Sb_Si in sinoite (disilicon dinitride oxide) was studied in G₀W₀@r2SCAN + r2SCAN relaxation energies (remark: an unsure finite-size correction; the host's gap may be too narrow; not converged with the cell's size; not checked against measurements), where its transition level above valence band (-1/-3) equals 6.30 eV.
Within optB88-vdW on rev-vdW-DF2 geometries, an ordered monolayer of the phosphonic acid C10H6F17O3P (R-PO(OH)2 → RPO3* + H2, R = 1H,1H,2H,2H-perfluorodecyl) on Cu(111) (clean surface) (surface density 3.64 molecules per nm², 2 in each cell) (remark: not checked against measurements) is found to have a reaction energy per molecule (from the uncoated surface and the gas, negative if favourable) of -1.91 eV.
An In atom (bonded to 5 O; 3.51 Å from the defect) at an O vacancy holding two H (charge +2; as one H on metal and a hydroxyl; the missing O was bonded to 1 In, 1 Ga and 2 Zn; nearest metals Ga at 1.9 Å, Zn at 2.1 Å, Zn at 2.5 Å, In at 2.6 Å and Ga at 3.5 Å) in amorphous phase of InGaZnO4 (3 K/ps quench) was studied in r2SCAN (remark: not checked against measurements; a learned potential made the glass; includes a lasting rearrangement of the glass; without the cell's charged background, about 0.2 eV higher per unit of positive charge; with the core hole its sign may differ), where its initial-state In 1s binding-energy shift (relative to its element's mean in the defect-free film) equals 0.07 eV and its initial-state In 1s binding-energy shift (relative to the same atom without the defect) equals 0.20 eV.
PdBi (P63/mmc) was studied in RPBE, where its lattice constant a equals 4.355 Å and its lattice constant c equals 5.826 Å. In the lab, PdBi (P63/mmc) shows a = 4.23, c = 5.69 Å (sobolevskite).
The (0001) extrinsic stacking fault in BN (boron nitride) (P63mc) was studied in HSE06 on r2SCAN geometries (remark: not checked against measurements), where its fault energy equals -345 mJ/m².
Within PBE0-D3(BJ)/SMD//B3LYP-D4 with 12 explicit outer waters, the aqueous half-reaction [Cu(C2H3N3)(H2O)5]²⁺ + e⁻ ⇌ [Cu(C2H3N3)(H2O)2]⁺ + 3 H2O (ligand, in any protonation state: 1,2,4-triazole) (remark: the method's mean absolute error on like measurements is 0.19 V; a structure keeps a stray imaginary mode) is found to have a standard reduction potential vs SHE of 0.43 V.
The removal of one surface atom as SiBr2(g) on initially clean Si(100)-p(2×2) with buckled dimers after adsorption of 3.4 HBr molecules per nm² (1.18 nm² supercell) was studied in r2SCAN+rVV10 (remark: not checked against measurements; an upper bound), where its removal energy (at the easiest site found, with any ligands taken from the surface) equals 6.11 eV.
Within r2SCAN-D4//ωB97X-D3(BJ), the gas-phase dissociative ionization e⁻ + ZrCpCl3 → ZrCpCl2⁺ + Cl + 2 e⁻ (remark: not checked against measurements) is found to have a thermochemical threshold energy at 0 K of 11.64 eV.
Within HSE06-D3//r2SCAN+rVV10, Hf(NMe2)4 adsorbed on Si0.5Ge0.5(100), with OH on each dimer's Si and H on its Ge, on alternate sides of the row (molecularly adsorbed at 0.82 per nm²) (remark: not checked against measurements; one random arrangement of the alloy; at best metastable, as a reacted form is lower in r2SCAN+rVV10) is found to have an adsorption energy (negative if bound) of -1.26 eV.
A Hf atom (in C6H20HfLaN3O2; bonded to O and 3 N) of the adsorbed product of the step La-O-H* + Hf(NMe2)4 → La-O-Hf(NMe2)3* + HNMe2 (earlier: LaCp3 binds at O-H and loses Cp as CpH, then H2O replaces the grafted group's Cp with OH, releasing CpH (twice)) on α-cristobalite SiO2(101) with 4.9 single silanols per nm² (coverage 0.61 per nm²) was studied in r2SCAN ΔSCF on r2SCAN+rVV10 geometries (remark: its lab check passed, but had no case like this; its calibration, in a metal, may not carry over; the product may have lower forms; less sure, as electrons probably drifted into a level that the hole pulls down; less sure for a transition metal in a compound), where its core-level Hf 4f7/2 binding energy (from the vacuum level of the adsorbate-free surface, calibrated to one measured line) equals 20.61 eV.
Mo(NH)(CO)2 adsorbed on Mo/N-terminated β-Mo2N(001) was studied in rev-vdW-DF2, where its shortest bond from adsorbate Mo to surface N equals 2.04 Å, its shortest bond from adsorbate Mo to surface Mo equals 2.60 Å, its shortest bond from adsorbate C to surface Mo equals 1.97 Å, its shortest bond from adsorbate O to surface Mo equals 2.18 Å, its shortest bond from adsorbate N to surface Mo equals 2.16 Å and its longest Mo-C bond length within the adsorbate equals 2.22 Å.
Within DD-PBE0 on HSE06 geometries, Au_Hf in m-hafnium(IV) oxide (charge 0, spin 1/2, about C1 symmetry, nucleus: Au with 4 O at 1.94 to 2.01 Å, part of the defect, 3.01 Å from the atom with the most spin) (remark: transition-metal guests' couplings missed their lab check; this charge is never the stable one) is found to have an isotropic ¹⁹⁷Au hyperfine coupling a of 1.69 MHz and an axial ¹⁹⁷Au hyperfine coupling b (A∥ = a + 2b) of 0.50 MHz.
Within HSE06, the V_O–V_O pair in HfSiO4 (hafnium(IV) silicate) (I41/amd) (charge -3, spin 1/2, about C1 symmetry, nucleus: Hf with 6 O at 2.11 to 2.68 Å and 1 Hf at 3.06 Å, 3.06 Å from the atom with the most spin) (remark: hardly checked against measurements for such a metal; the orbital term is left out, and may be large; the isotropic part lacks core polarization) is found to have an isotropic ¹⁷⁷Hf hyperfine coupling a of 99.8 MHz and an axial ¹⁷⁷Hf hyperfine coupling b (A∥ = a + 2b) of 8.35 MHz.
V_Si in LuSi (lutetium monosilicide) (Cmcm) was studied in RPBE (remark: the same calculation in r2SCAN missed its lab check on diffusion in compounds), where its migration barrier (along c) equals 0.77 eV and its activation energy of diffusion, formation plus migration (along c, stoichiometric crystal at 300 °C) equals 2.62 eV.
Within PBEsol, the band of the up-and-down vibration of H bonded to three Ru (one mode per cell) at the reacting site before the step Br* + H* → HBr (earlier: HBr dissociates at a bond to H) on bare (0001)-oriented Ru (1.0 nm² surface cell) (remark: not checked against measurements) is found to have an infrared intensity (per cell, field normal to the surface) of 0.2 km/mol.
Within PBEsol on r2SCAN geometries, substitutional C on the Si sublattice at an anti-phase boundary on (110) in SiC (carborundum) (F-43m) (after a lateral shift from the ideal structure, charge state 0) (remark: not checked against measurements; the reference site may not be converged) is found to have a segregation energy (on the site nearest the fault plane, negative if bound) of -1.584 eV.
Within PBEsol, a supported Ni_6 cluster on a single layer of MoSe2 (lowest-energy structure found, unreacted with the surface) (remark: the same calculation in r2SCAN+rVV10 missed its lab check) is found to have a binding energy per atom against isolated adatoms (positive if bound) of 0.08 eV, an energy per atom relative to the bulk metal of 1.79 eV and a binding energy per atom against free atoms (positive if bound) of 3.67 eV.
Within optB88-vdW//r2SCAN+rVV10, the reaction SiMe3(NMe2) → SiMe3* + NMe2* (SiMe3(NMe2) = (dimethylamino)trimethylsilane) on clean (100)-oriented TiN surface (surface cell area 1.16 nm²) (remark: not checked against measurements) is found to have a reaction energy (from the separated reactants to the adsorbed products) of -0.42 eV.
The initial uptake of bis(ethylcyclopentadienyl)ruthenium after the inhibitor 1-hexyne (100 Pa; a layer with a one-molecule gap in each cell wherever it stays) on bare Cu(111) versus methylated amorphous SiO2 (a model of SiOCH), with 2.8 Si-CH3 and 1.4 OH per nm² (precursor pressure of 10 Pa) was studied in transition-state theory on optB88-vdW//r2SCAN+rVV10 (no better than guessing on published processes) (remark: r2SCAN+rVV10 missed its lab check on sticking probabilities; first steps on ideal surfaces, not a film's selectivity; one patch of a glass that a learned potential made; the slab may have a lower form; this approach missed its lab check on selectivity; uptake on Cu(111) is rough; uptake on SiOCH may be too high), where its log10 of the uptake rate on Cu(111) over that on SiOCH (250 °C) equals -5.7 and its log10 of the uptake rate on Cu(111) over that on SiOCH (350 °C) equals -5.4.
W_Y in YAG (yttrium aluminium garnet) (Ia-3d) was studied in HSE06 (remark: spin-orbit coupling matters here, and is left out; less sure for a partly filled d or f shell; the host's gap may be too narrow), where its transition level above valence band (+3/+2) equals 1.47 eV, its transition level below conduction band (+3/+2) equals 4.82 eV, its transition level above valence band (+2/+1) equals 2.98 eV, its transition level below conduction band (+2/+1) equals 3.32 eV, its transition level above valence band (+1/0) equals 4.69 eV and its transition level below conduction band (+1/0) equals 1.60 eV.
the Ar + V system (two neutral atoms in free space) (lowest electronic state found, relative to the separated-atom limit) was studied in scalar-relativistic r2SCAN (remark: not checked against measurements; r2SCAN's free V atom has a configuration that isn't the lowest in CCSD(T)), where its interaction energy (2.4 Å apart) equals 0.205 eV, its interaction energy (2.6 Å apart) equals 0.077 eV and its interaction energy (2.8 Å apart) equals 0.027 eV.
An ordered monolayer of the carboxylic acid C13H26O2 (R-COOH → RCOO* + ½ H2, R = dodecyl) on Au(111) (clean surface) (surface density 3.92 molecules per nm², 2 in each cell) was studied in optB88-vdW on rev-vdW-DF2 geometries (remark: this kind of calculation missed its lab check; such changes were mostly too negative; noisy by about 0.05 eV; without the herringbone reconstruction), where its change in work function on coating equals -0.72 eV.
polar orthorhombic ZrO2 (space group 29) with cation-site Sr at 3.12% and compensating O vacancies on 1.56% of the O sublattice ((001) layer under equibiaxial strain of -1%, one Zr31SrO63 special quasi-random cell, domain-wall-free switching through Pbcm with oxygen displaced across the cation layers) was studied in r2SCAN (remark: the same calculation in r2SCAN+rVV10 missed its lab check; real films switch at far lower fields), where its intrinsic coercive field from the path's steepest slope (forward) equals 15.4 MV/cm and its intrinsic coercive field from the path's steepest slope (backward) equals 15.4 MV/cm.
Within HISS, the Sc_Ga–H_i pair in hexagonal gallium mononitride (spin-polarized, total moment 1 μB at charge state 0 and 0 μB at charge state -1) (remark: one charge is never the lowest (negative U); the pair isn't bound at some charges) is found to have a mass-weighted displacement ΔQ between the charge states (0/-1) of 2.01 amu^½ Å and a largest displacement of an atom between the charge states (0/-1) of 0.29 Å.
gaseous AlMe2(OCH2CF3) (name: dimethyl(2,2,2-trifluoroethoxo)aluminium) was studied in binary-encounter-Bethe (BEB) theory on Hartree-Fock orbitals with an ωB97M-V threshold (remark: not checked against measurements), where its total electron-impact ionization cross section at 100 eV equals 15.8 Å², its total electron-impact ionization cross section at 200 eV equals 13.3 Å², its total electron-impact ionization cross section at 500 eV equals 8.23 Å² and its total electron-impact ionization cross section at 1000 eV equals 5.11 Å².
a 5-layer stack of MoS2 in AbA BcB CbC BcB CaC stacking (sites lettered from the bottom, anions in capitals) was studied in HSE06 on r2SCAN+rVV10 geometries (remark: not checked against measurements), where its mean electrostatic potential at layer 2's atoms minus layer 1's (from the bottom) equals -43.8 mV, its mean electrostatic potential at layer 3's atoms minus layer 2's (from the bottom) equals -0.9 mV, its mean electrostatic potential at layer 4's atoms minus layer 3's (from the bottom) equals 0.1 mV and its mean electrostatic potential at layer 5's atoms minus layer 4's (from the bottom) equals -56.4 mV.
Within binary-encounter-Bethe (BEB) theory on Hartree-Fock orbitals with an ωB97M-V threshold, gaseous Bi(OMe) (name: methoxobismuth) (remark: not checked against measurements) is found to have a peak total electron-impact ionization cross section of 9.13 Å² and an electron energy at the peak of the ionization cross section of 66 eV.
Within HSE06, calcium- and zirconium-codoped wurtzite AlN, with 25% and 25% of cation sites occupied, respectively (single-domain, fully relaxed Al24Ca12Zr12N48 supercell, one special quasi-random structure) (remark: the same calculation in r2SCAN+rVV10 missed its lab check) is found to have a piezoelectric constant d33 of 38.6 pm/V, a piezoelectric constant d31 of -12.9 pm/V, a piezoelectric constant d15 of -3.5 pm/V and a piezoelectric constant d33,f of a clamped film (along c) of 19.74 pm/V.
Within r2SCAN, 3R-Nb2CS2 (after r2SCAN structural relaxation) (remark: without dispersion, so weakly bound layers or chains may lie too far apart) is found to have a product ρλ of resistivity and mean free path (constant mean free path, along a) of 13.4 ×10⁻¹⁶ Ω m², a product ρλ of resistivity and mean free path (constant mean free path, along c) of 175 ×10⁻¹⁶ Ω m² and a product ρλ of resistivity and mean free path (constant mean free path, from the conductivity's mean over directions) of 19.4 ×10⁻¹⁶ Ω m².
The reaction Ru(tmm)(CO)3 → Ru(tmm)(CO)2* + CO (Ru(tmm)(CO)3 = tricarbonyl(trimethylenemethane)ruthenium) at a full inhibitor layer of benzenethiol (bound by PhSH + NH2* → C6H5S* + NH3; 3.4 per nm²) on a-Si3N4 with 4.3 NH2/nm² and 4.3 NH/nm² (surface cell area 1.16 nm², p = 10 Pa) was studied in transition-state theory on rev-vdW-DF2//r2SCAN+rVV10 (remark: not checked against measurements; a higher saddle may lie on the way; from a constrained structure, not a true saddle; its edge-sharing tetrahedra may be unusually reactive; one patch of a glass that a learned potential made; the slab has a lower form; with estimated vibrations), where its Arrhenius activation energy of the reaction from the adsorbed state (250 °C) equals 3.08 eV, its log10 of the rate constant of the reaction from the adsorbed state in s⁻¹ (250 °C) equals -16.3, its log10 of the reverse rate constant in s⁻¹ (250 °C) equals 11.3 and its log10 of the reaction probability per collision (250 °C) equals -30.8.
the decomposition of surface-bound NCCN to 2 surface-bound CN fragments on the Rh(111) facet was studied in r2SCAN+rVV10//rev-vdW-DF2 (remark: not checked against measurements; the slab's lower magnetic state isn't used), where its reaction energy (each species adsorbed separately) equals -0.94 eV.
Within HSE06 on r2SCAN geometries, an In atom (neighbours O at 2.12, 2.16, 2.20, 2.22, 2.23 and 2.30 Å; nearest metal Zn at 2.89 Å; 4.72 Å from the defect) at an O vacancy (charge +1; the missing O was bonded to 1 In, 2 Ga and 1 Zn; nearest metals Ga at 1.8 Å, Ga at 1.9 Å, In at 2.2 Å, Zn at 2.2 Å and In at 3.7 Å) in amorphous mixed oxide of indium, gallium and zinc in the atomic proportions 2:1:1 (remark: not checked against measurements; a learned potential made the glass; this method's Ga and In couplings were 30 to 70% too small in two measured radicals; the isotropic part lacks core polarization; this form is never the stable one in HSE06) is found to have an isotropic ¹¹⁵In hyperfine coupling of 80.0 MHz, a principal ¹¹⁵In hyperfine value (smallest in size) of 77.7 MHz, a principal ¹¹⁵In hyperfine value (middle in size) of 77.9 MHz and a principal ¹¹⁵In hyperfine value (largest in size) of 84.4 MHz.